| formula | space group | functional | remark | result |
|---|---|---|---|---|
| Fe₂Co₃Si | P3̄m1, #164 | DFT-r2SCAN | - | ratio of the second-greatest to the greatest of the three principal plasma energies 1; share of sunlight that a flat surface absorbs 43 %; transmittance of daylight through a film 10 nm thick 22 %; plasmonic quality −ε1/ε2 at 633 nm 0.04; reflectance at 633 nm 60 %; contrast of the reflectance between polarisations at 633 nm 1 points |
| Si₂TeS | Pm, #6 | r2SCAN+rVV10 | only rough, in a semimetal | ratio of the second-greatest to the greatest of the three principal plasma energies 0.57 |
| RhZn₆ | Cmmm, #65 | DFT-r2SCAN | - | ratio of the second-greatest to the greatest of the three principal plasma energies 0.96; share of sunlight that a flat surface absorbs 38 %; transmittance of daylight through a film 10 nm thick 29 %; plasmonic quality −ε1/ε2 at 633 nm 0.08; reflectance at 633 nm 51 %; contrast of the reflectance between polarisations at 633 nm 16 points |
| LaOsGe3 | I4mm | DFT-r2SCAN | - | ratio of the second-greatest to the greatest of the three principal plasma energies 0.71; share of sunlight that a flat surface absorbs 47 %; transmittance of daylight through a film 10 nm thick 20 %; plasmonic quality −ε1/ε2 at 633 nm 0.00; reflectance at 633 nm 56 %; contrast of the reflectance between polarisations at 633 nm 14 points |
| Y₂PdSb₂ | P4̄m2, #115 | r2SCAN+rVV10 | - | ratio of the second-greatest to the greatest of the three principal plasma energies 0.92; share of sunlight that a flat surface absorbs 61 %; transmittance of daylight through a film 200 nm thick 0.00 %; plasmonic quality −ε1/ε2 at 555 nm 0.00; reflectance at 555 nm 39 %; contrast of the reflectance between polarisations at 555 nm 0 points |
| Nb₅Se₂ | I4/mmm, #139 | DFT-r2SCAN | - | ratio of the second-greatest to the greatest of the three principal plasma energies 1; share of sunlight that a flat surface absorbs 42 %; transmittance of daylight through a film 10 nm thick 28 %; plasmonic quality −ε1/ε2 at 633 nm 0.04; reflectance at 633 nm 55 %; contrast of the reflectance between polarisations at 633 nm 10 points |
| Nb₂AlC MAX phase | P6₃/mmc, #194 | DFT-r2SCAN | - | ratio of the second-greatest to the greatest of the three principal plasma energies 1; share of sunlight that a flat surface absorbs 48 %; transmittance of daylight through a film 200 nm thick 0.00 %; plasmonic quality −ε1/ε2 at 555 nm 0.00; reflectance at 555 nm 42 %; contrast of the reflectance between polarisations at 555 nm 3 points |
| TaNbC₂ | R3̄m, #166 | DFT-r2SCAN | - | ratio of the second-greatest to the greatest of the three principal plasma energies 1; share of sunlight that a flat surface absorbs 34 %; transmittance of daylight through a film 200 nm thick 0.00 %; plasmonic quality −ε1/ε2 at 555 nm 0.37; reflectance at 555 nm 48 %; contrast of the reflectance between polarisations at 555 nm 4 points |
| Hf3C2O | C2/m | r2SCAN+rVV10 | - | ratio of the second-greatest to the greatest of the three principal plasma energies 0.71; share of sunlight that a flat surface absorbs 41 %; transmittance of daylight through a film 10 nm thick 54 %; plasmonic quality −ε1/ε2 at 633 nm 0.63; reflectance at 633 nm 59 %; contrast of the reflectance between polarisations at 633 nm 20 points |
| Sc4PtGe3 | Pmm2 | DFT-r2SCAN | - | ratio of the second-greatest to the greatest of the three principal plasma energies 0.84; share of sunlight that a flat surface absorbs 47 %; transmittance of daylight through a film 10 nm thick 31 %; plasmonic quality −ε1/ε2 at 633 nm 0.02; reflectance at 633 nm 52 %; contrast of the reflectance between polarisations at 633 nm 5 points |
| ZrNb₂C₃ | Immm, #71 | DFT-r2SCAN | - | ratio of the second-greatest to the greatest of the three principal plasma energies 0.95; share of sunlight that a flat surface absorbs 45 %; transmittance of daylight through a film 10 nm thick 50 %; plasmonic quality −ε1/ε2 at 633 nm 0.00; reflectance at 633 nm 37 %; contrast of the reflectance between polarisations at 633 nm 5 points |
| Hf4ZrC5 | I4/m | DFT-r2SCAN | - | ratio of the second-greatest to the greatest of the three principal plasma energies 1; share of sunlight that a flat surface absorbs 52 %; transmittance of daylight through a film 10 nm thick 33 %; plasmonic quality −ε1/ε2 at 633 nm 0.00; reflectance at 633 nm 45 %; contrast of the reflectance between polarisations at 633 nm 0 points |
| ScFeAl | Cmcm, #63 | DFT-r2SCAN | - | ratio of the second-greatest to the greatest of the three principal plasma energies 0.91; share of sunlight that a flat surface absorbs 42 %; transmittance of daylight through a film 10 nm thick 28 %; plasmonic quality −ε1/ε2 at 633 nm 0.17; reflectance at 633 nm 56 %; contrast of the reflectance between polarisations at 633 nm 7 points |
| Ca₂ScMn₆Si₆ | I4/mmm, #139 | DFT-r2SCAN | - | ratio of the second-greatest to the greatest of the three principal plasma energies 1; share of sunlight that a flat surface absorbs 53 %; transmittance of daylight through a film 200 nm thick 0.00 %; plasmonic quality −ε1/ε2 at 555 nm 0.00; reflectance at 555 nm 53 %; contrast of the reflectance between polarisations at 555 nm 5 points |
| Ag3O | P-31m | DFT-r2SCAN | - | ratio of the second-greatest to the greatest of the three principal plasma energies 0.78; share of sunlight that a flat surface absorbs 60 %; transmittance of daylight through a film 10 nm thick 35 %; plasmonic quality −ε1/ε2 at 633 nm 0.00; reflectance at 633 nm 38 %; contrast of the reflectance between polarisations at 633 nm 3 points |
| LiNi₄O₅ | I4/m, #87 | DFT-r2SCAN | - | ratio of the second-greatest to the greatest of the three principal plasma energies 0.14; share of sunlight that a flat surface absorbs 65 %; transmittance of daylight through a film 10 nm thick 69 %; plasmonic quality −ε1/ε2 at 633 nm 0.00; reflectance at 633 nm 16 %; mean ε2 of the transitions between bands from 800 to 2500 nm 7.4 |